RhAl (Pm-3m), free-standing 0.63 nm thick (110) film, 3 atomic layers, 300 K, current along [001]
functional: PBEsol + non-self-consistent spin-orbit coupling on rescaled r2SCAN geometries
remark: not checked against measurements
ballistic conductance per width G/W at -0.2 eV relative to the Fermi level: 6.03 G₀/nm
ballistic conductance per width G/W at -0.1 eV relative to the Fermi level: 6.70 G₀/nm
ballistic conductance per width G/W at +0.1 eV relative to the Fermi level: 6.96 G₀/nm
ballistic conductance per width G/W at +0.2 eV relative to the Fermi level: 7.20 G₀/nm

cubic NiAl (#221), freestanding 0.74-nm-thick (111)-oriented thin film, 9 atomic layers, both faces Al-terminated, with 7.1 O atoms/nm² adsorbed in an ordered layer on the top face, 300 K, current along [1-21]
functional: PBEsol on rescaled r2SCAN geometries
remark: not checked against measurements
ballistic-limit G/W: 4.92 G₀/nm
ballistic Landauer conductance per cross-sectional area G/A: 0.513 ×10¹⁵ S/m²
conductance per unit cross section relative to bulk in the ballistic limit: 0.489
ratio of electrical conductivity to that of the bulk for a common constant relaxation time: 0.409
ballistic conductance normalized to the clean-film value in the same crystallographic direction: 0.517

cubic CoAl (#221), freestanding 1-nm-thick (110)-oriented thin film, 5 atomic layers, 300 K, current along [001]
functional: GGA-PBEsol
remark: not checked against measurements
ballistic-limit G/W: 10.4 G₀/nm
ballistic Landauer conductance per cross-sectional area G/A: 0.807 ×10¹⁵ S/m²
conductance per unit cross section relative to bulk in the ballistic limit: 1.66
ratio of electrical conductivity to that of the bulk for a common constant relaxation time: 1.28

cubic NiSi2 (#225), freestanding 1.71-nm-thick (110)-oriented thin film, 9 atomic layers, 300 K, current along [1-10]
functional: PBEsol on rescaled r2SCAN geometries
remark: not checked against measurements
ballistic conductance per width G/W at -0.2 eV relative to the Fermi level: 8.73 G₀/nm
ballistic conductance per width G/W at -0.1 eV relative to the Fermi level: 9.34 G₀/nm
ballistic conductance per width G/W at +0.1 eV relative to the Fermi level: 10.5 G₀/nm
ballistic conductance per width G/W at +0.2 eV relative to the Fermi level: 11.3 G₀/nm

cubic CoSi2 (#225), freestanding 1.74-nm-thick (111)-oriented thin film, 17 atomic layers, both faces Si-terminated and cut 1.53 Å above the next Si layer, 300 K, current along [1-21]
functional: RPBE on rescaled r2SCAN geometries
remark: not checked against measurements
ballistic conductance per width G/W at -0.2 eV relative to the Fermi level: 17.9 G₀/nm
ballistic conductance per width G/W at -0.1 eV relative to the Fermi level: 16.5 G₀/nm
ballistic conductance per width G/W at +0.1 eV relative to the Fermi level: 16.0 G₀/nm
ballistic conductance per width G/W at +0.2 eV relative to the Fermi level: 15.2 G₀/nm

hexagonal MoP (#187), freestanding 0.8-nm-thick (0001)-oriented thin film, 5 atomic layers, both faces Mo-terminated, with 5.5 Cl atoms/nm² adsorbed in an ordered layer on the top face, 300 K, current along [11-20]
functional: PBEsol on rescaled r2SCAN geometries
remark: not checked against measurements; the adsorbed atoms are so close that they probably repel and overlap
ballistic conductance per width G/W at -0.2 eV relative to the Fermi level: 8.22 G₀/nm
ballistic conductance per width G/W at -0.1 eV relative to the Fermi level: 8.22 G₀/nm
ballistic conductance per width G/W at +0.1 eV relative to the Fermi level: 5.83 G₀/nm
ballistic conductance per width G/W at +0.2 eV relative to the Fermi level: 5.66 G₀/nm

orthorhombic TiSi2 (#70), freestanding 0.41-nm-thick (010)-oriented thin film, with a the shortest axis and c the longest, 6 atomic layers, both faces Si-terminated and cut 0.72 Å above the next Ti layer, 300 K, current along [10-1]
functional: RPBE on rescaled r2SCAN geometries
remark: not checked against measurements; partly reconstructed from the ideal cut; very sensitive to the Fermi level
ballistic-limit G/W: 1.37 G₀/nm
ballistic Landauer conductance per cross-sectional area G/A: 0.255 ×10¹⁵ S/m²
conductance per unit cross section relative to bulk in the ballistic limit: 0.443
ratio of electrical conductivity to that of the bulk for a common constant relaxation time: 0.177

cubic TiN (#225), freestanding 0.75-nm-thick (110)-oriented thin film, 5 atomic layers, 300 K, current along [1-10]
functional: r²SCAN
remark: not checked against measurements
ballistic-limit G/W: 8.42 G₀/nm
ballistic Landauer conductance per cross-sectional area G/A: 0.871 ×10¹⁵ S/m²
conductance per unit cross section relative to bulk in the ballistic limit: 0.693
ratio of electrical conductivity to that of the bulk for a common constant relaxation time: 0.458

Os (P63/mmc), free-standing 0.47 nm thick (10-10) film, 4 atomic layers, both faces Os-terminated and cut 0.79 Å above the next layer, 300 K, current along [1-210]
functional: PBEsol on rescaled r2SCAN geometries
remark: not checked against measurements
ballistic conductance per width G/W at -0.2 eV relative to the Fermi level: 8.85 G₀/nm
ballistic conductance per width G/W at -0.1 eV relative to the Fermi level: 8.55 G₀/nm
ballistic conductance per width G/W at +0.1 eV relative to the Fermi level: 9.19 G₀/nm
ballistic conductance per width G/W at +0.2 eV relative to the Fermi level: 8.83 G₀/nm

cubic RuAl (#221), freestanding 1.9-nm-thick (110)-oriented thin film, 9 atomic layers, 300 K, current along [001]
functional: PBEsol + non-self-consistent spin-orbit coupling on rescaled r2SCAN geometries
remark: not checked against measurements; functionals differ widely on its moments
ballistic-limit G/W: 29.1 G₀/nm
ballistic Landauer conductance per cross-sectional area G/A: 1.19 ×10¹⁵ S/m²
conductance per unit cross section relative to bulk in the ballistic limit: 0.943
ratio of electrical conductivity to that of the bulk for a common constant relaxation time: 0.719

Mo (Im-3m), free-standing 2.37 nm thick (100) film, 15 atomic layers, 300 K, current along [001]
functional: PBEsol on rescaled r2SCAN geometries
remark: not checked against measurements
ballistic conductance per width G/W at -0.2 eV relative to the Fermi level: 24.4 G₀/nm
ballistic conductance per width G/W at -0.1 eV relative to the Fermi level: 24.0 G₀/nm
ballistic conductance per width G/W at +0.1 eV relative to the Fermi level: 26.2 G₀/nm
ballistic conductance per width G/W at +0.2 eV relative to the Fermi level: 28.4 G₀/nm

Rh (Fm-3m), free-standing 1.14 nm thick (100) film, 6 atomic layers, with 6.9 O atoms/nm² adsorbed in an ordered layer on the top face, 300 K, current along [011]
functional: PBEsol on rescaled r2SCAN geometries
remark: not checked against measurements
ballistic conductance per width G/W at -0.2 eV relative to the Fermi level: 20.0 G₀/nm
ballistic conductance per width G/W at -0.1 eV relative to the Fermi level: 19.8 G₀/nm
ballistic conductance per width G/W at +0.1 eV relative to the Fermi level: 19.3 G₀/nm
ballistic conductance per width G/W at +0.2 eV relative to the Fermi level: 20.0 G₀/nm

tetragonal TaP (#109), freestanding 1.74-nm-thick (112)-oriented thin film, 16 atomic layers, unlike faces with the top one Ta-terminated, 300 K, current along [1-10]
functional: r²SCAN
remark: not checked against measurements; magnetic here, unlike the bulk, perhaps spuriously; functionals differ widely on its moments
ballistic conductance per width G/W at -0.2 eV relative to the Fermi level: 1.44 G₀/nm
ballistic conductance per width G/W at -0.1 eV relative to the Fermi level: 1.98 G₀/nm
ballistic conductance per width G/W at +0.1 eV relative to the Fermi level: 3.06 G₀/nm
ballistic conductance per width G/W at +0.2 eV relative to the Fermi level: 3.36 G₀/nm

cubic PtAl (#198), freestanding 1.72-nm-thick (110)-oriented thin film, 30 atomic layers, both faces Al-terminated and cut 0.65 Å above the next Al/Pt layer, 300 K, current along [001]
functional: PBEsol on rescaled r2SCAN geometries
remark: not checked against measurements
ballistic-limit G/W: 7.28 G₀/nm
ballistic Landauer conductance per cross-sectional area G/A: 0.328 ×10¹⁵ S/m²
conductance per unit cross section relative to bulk in the ballistic limit: 1.57
ratio of electrical conductivity to that of the bulk for a common constant relaxation time: 1.07

cubic Ir (#225), freestanding 2.22-nm-thick (111)-oriented thin film, 10 atomic layers, 300 K, current along [10-1]
functional: r²SCAN
remark: not checked against measurements
ballistic-limit G/W: 51.9 G₀/nm
ballistic Landauer conductance per cross-sectional area G/A: 1.81 ×10¹⁵ S/m²
conductance per unit cross section relative to bulk in the ballistic limit: 0.901
ratio of electrical conductivity to that of the bulk for a common constant relaxation time: 0.736

MoSi2 (I4/mmm), free-standing 0.59 nm thick (101) film, 6 atomic layers, both faces Si-terminated and cut 0.99 Å above the next Mo layer, 300 K, current along [1-1-1]
functional: PBEsol + non-self-consistent spin-orbit coupling on rescaled r2SCAN geometries
remark: not checked against measurements
ballistic conductance per width G/W at -0.2 eV relative to the Fermi level: 4.91 G₀/nm
ballistic conductance per width G/W at -0.1 eV relative to the Fermi level: 4.79 G₀/nm
ballistic conductance per width G/W at +0.1 eV relative to the Fermi level: 4.52 G₀/nm
ballistic conductance per width G/W at +0.2 eV relative to the Fermi level: 4.70 G₀/nm